{"compound": "Li2AgIrF8", "space_group": "Cmmm", "method": "r²SCAN", "n-type DOS effective mass [m0]": 6.1, "electron effective density of states (Nc) at 300 K [cm^-3]": 3.8e+20, "energy of the next same-spin conduction band above the lowest conduction band [eV]": 0.05, "hole effective mass [m0]": 13, "density of states effective mass of holes [m0]": 10, "Nv at 300 K [cm^-3]": 8.5e+20}
{"compound": "C13H10ClNO", "space_group": "P-1", "method": "r2SCAN+rVV10 shifted to the HSE06 gap", "n (λ = 589 nm, E at 16° to b)": 1.62, "n (λ = 589 nm, E at 8° to a)": 1.90, "589 nm refractive index for polarization 34° off the c-axis": 2.16}
{"compound": "CaPtZn2", "space_group": "Cmcm", "method": "r²SCAN", "elastic shear modulus [GPa]": 22.6, "Young's modulus (Y) [GPa]": 60.1, "ν": 0.33, "volumetric mass density [g/cm^3]": 8.05, "incompressibility K [GPa]": 50.5, "elastic anisotropy (universal index)": 1.4}
{"compound": "KNa2CoO4", "space_group": "I-42m", "method": "r2SCAN+U", "dNN(Co–O) [Å]": 1.73, "dNN(Na–O) [Å]": 2.31, "dNN(K–O) [Å]": 2.70}
{"compound": "Hf3RuZn2", "space_group": "P4/mmm", "method": "r²SCAN", "enthalpy of formation [eV per atom]": -0.43}
{"compound": "PuAm2O6", "space_group": "P-3m1", "method": "r²SCAN", "magnetic polarization J [T]": 1.39, "spin polarisation at the Fermi level [%]": 100}
{"compound": "Ti11Co4Ga9", "space_group": "Cmmm", "method": "r²SCAN", "enthalpy of formation [eV per atom]": -0.50}
{"compound": "K2Mg2TeO6", "space_group": "C2/m", "method": "r²SCAN", "average volume per atom [A^3/atom]": 13.8}
{"compound": "HfSiAs", "space_group": "P4/nmm", "method": "r²SCAN", "imaginary part of the interband dielectric function at 3 eV": 18, "imaginary part of the interband dielectric function at 5 eV": 15}
{"compound": "Sr2Zn3Sn", "space_group": "Fmmm", "method": "r²SCAN", "enthalpy of formation [eV per atom]": -0.41}
{"compound": "MgZr4InC2", "space_group": "P-6m2", "method": "r²SCAN", "dNN(Zr–C) [Å]": 2.30, "dNN(Zr–In) [Å]": 3.18, "minimum Mg–Mg interatomic distance [Å]": 3.35}
{"compound": "Ca3Pt2Zn2P4", "space_group": "P-3m1", "method": "r²SCAN", "occupation n_5d per Pt atom": 9.1, "centroid of the occupied Pt 5d PDOS (EF = 0) [eV]": -3.64, "occupation n_3d per Zn atom": 10, "centroid of the occupied Zn 3d PDOS (EF = 0) [eV]": -7.33, "occupation n_3p per P atom": 4.5, "centroid of the occupied P 3p PDOS (EF = 0) [eV]": -3.20}